Calculated properties

When TaNbCo2Ge2 (P-4m2) is calculated with PBEsol+DMFT, the calculated band gap is 1.04 eV.